DFT results

Crystal & Space group & Method & Calculated band gap E_g [eV] \\
\hline
CuGa3As2Se2 & P-4m2 & HSE06 & 0.94 \\